Calculated properties

[DFT (r2SCAN)] CmAg5 [F-43m]: average Bader volume of Cm = 21.1 Å^3, average Bader volume of Ag = 19.6 Å^3